DFT results

DFT-r2SCAN gives the (10$\bar{1}$4) face of alpha-NaFeO2-type SrHfN$_2$ a surface energy σ of 0.8 J/m^2.
r2SCAN, from the Fermi surface predicts that LaIrSi3 [I4mm] has a mean intraband plasma frequency of 4.02 eV.